Calculated properties

| crystal | space group | system | functional | remark | result | experiment |
|---|---|---|---|---|---|---|
| Ag2In5 | C2/m | - | LDA | - | density of states within about 0.2 eV of the Fermi level 0.392 states/eV per atom | - |
| CoNiGeSi (100) | P21 | slab thickness = 9.0 Å | r2SCAN | - | density of states within about 0.2 eV of the Fermi level 0.512 states/eV per atom | - |
| NbWMo intermetallic | Fmm2 | (100) surface, slab thickness = 4.8 Å | PBE | - | density of states within about 0.2 eV of the Fermi level 1.446 states/eV per atom | - |
| awaruite (Ni3Fe) | - | - | PBEsol | - | density of states within about 0.2 eV of the Fermi level 0.757 states/eV per atom; mean Fermi velocity 2.875 10⁵ m/s; spin polarisation near the Fermi level -58.88 %; largest spin moment on one atom 2.828 μB | ordered moment 2.97 μB (Cu3Au type (L1_2), for Fe, 298 K, neutron diffraction and magnetization) |
| Heusler VMn2Al (110) | - | slab thickness = 6.1 Å | PBEsol | doubtful | density of states within about 0.2 eV of the Fermi level 0.967 states/eV per atom; spin polarisation near the Fermi level -24.40 %; largest spin moment on one atom 2.384 μB | - |
| Al2CoCu intermetallic | P4/mmm | (110) surface, slab thickness = 6.0 Å | PBEsol | - | density of states within about 0.2 eV of the Fermi level 0.598 states/eV per atom | - |
| rutile-type tungsten dioxide (001) | - | slab thickness = 6.8 Å | PBE | doubtful | density of states within about 0.2 eV of the Fermi level 0.151 states/eV per atom | - |
| rutile ruthenium dioxide (001) | - | slab thickness = 4.6 Å | PBE | - | density of states within about 0.2 eV of the Fermi level 0.646 states/eV per atom | - |
| CuSe | P4/nmm | sheet, 3 layers | LDA (VWN) | - | density of states within about 0.2 eV of the Fermi level 0.673 states/eV per atom | - |
| NbSnSe2Te2 | P2/m | nanosheet, 2-layer | PBE+D3(BJ) | - | density of states within about 0.2 eV of the Fermi level 0.352 states/eV per atom | - |
| Na2Au intermetallic | I4/mcm | (100) surface, slab thickness = 7.4 Å | PBE | doubtful | density of states within about 0.2 eV of the Fermi level 0.362 states/eV per atom | - |
| Pd2SnGe | Pmn21 | (100) surface, 7.1 Å film | LDA | doubtful | density of states within about 0.2 eV of the Fermi level 0.430 states/eV per atom | - |
| TaAl intermetallic | R-3m | (11-20) surface, slab thickness = 8.8 Å | r2SCAN | - | density of states within about 0.2 eV of the Fermi level 0.637 states/eV per atom | - |
| Zr2Au intermetallic | I4/mmm | (100) surface, slab thickness = 8.3 Å | r²SCAN+rVV10 | - | density of states within about 0.2 eV of the Fermi level 0.974 states/eV per atom | - |
| AuCuSn8 intermetallic | C222 | (100) surface, slab thickness = 6.4 Å | WC | doubtful | density of states within about 0.2 eV of the Fermi level 0.388 states/eV per atom | - |
| LaAuAl3 intermetallic | I4mm | (100) surface, slab thickness = 6.5 Å | vdW-DF-cx | - | density of states within about 0.2 eV of the Fermi level 0.595 states/eV per atom | - |
| strontium lanthanum germanide SrLaGe4 | P6/mmm | (11-20) surface, slab thickness = 8.7 Å | revPBE | - | density of states within about 0.2 eV of the Fermi level 0.484 states/eV per atom | - |
| rock-salt InN | Fm-3m | (001) surface, 14.0 Å film | PBE | - | density of states within about 0.2 eV of the Fermi level 0.047 states/eV per atom | - |
| TaWMo intermetallic | Fmm2 | (110) surface, slab thickness = 5.3 Å | RPBE | - | density of states within about 0.2 eV of the Fermi level 1.077 states/eV per atom | - |
| orthorhombic platinum silicide | - | - | PBEsol | - | density of states within about 0.2 eV of the Fermi level 0.231 states/eV per atom | - |
| VTaC2 | P4/mmm | (110) surface, 4.3 Å film | r²SCAN+SOC | - | density of states within about 0.2 eV of the Fermi level 0.469 states/eV per atom | - |
| IrPt intermetallic | - | (010) surface slab, thickness ≈ 8 Å | r2SCAN | - | density of states within about 0.2 eV of the Fermi level 1.275 states/eV per atom | - |
| ordered Al0.75In0.25 (100) | I4/mmm | slab thickness = 8.4 Å | PBEsol | - | density of states within about 0.2 eV of the Fermi level 0.451 states/eV per atom | - |
| ordered Zr0.5Ti0.5Si | Pmc21 | - | PBE | - | density of states within about 0.2 eV of the Fermi level 0.294 states/eV per atom | - |
| MnP-type nickel monosilicide (001) | Pnma | slab thickness = 11.1 Å | PBE | - | density of states within about 0.2 eV of the Fermi level 0.410 states/eV per atom | - |
| niobium tungsten oxide NbWO4 | Cmmm | (100) surface, slab thickness = 3.5 Å | PBE | - | density of states within about 0.2 eV of the Fermi level 0.642 states/eV per atom | - |
| bcc niobium (111) | - | slab thickness = 6.7 Å | PBE | - | density of states within about 0.2 eV of the Fermi level 1.080 states/eV per atom | - |
| GaAl3As4 | P-3m1 | (11-20) surface, 9.3 Å film | r2SCAN | - | density of states within about 0.2 eV of the Fermi level 0.317 states/eV per atom | - |
| AuIn4 intermetallic | Ccce | - | PBEsol | - | density of states within about 0.2 eV of the Fermi level 0.373 states/eV per atom | - |
| GaCCl | P-3m1 | - | optB88-vdW | - | density of states within about 0.2 eV of the Fermi level 0.121 states/eV per atom | - |
| Fe2PtNi intermetallic | Pmmm | (110) surface, slab thickness = 4.2 Å | LDA | - | density of states within about 0.2 eV of the Fermi level 1.268 states/eV per atom; spin polarisation near the Fermi level -65.08 %; largest spin moment on one atom 2.826 μB | - |
| ZrVSe2Te2 | Pm | nanosheet, 2-layer | PBE+D3(BJ) | - | density of states within about 0.2 eV of the Fermi level 0.508 states/eV per atom; spin polarisation near the Fermi level 61.70 %; largest spin moment on one atom 1.377 μB | - |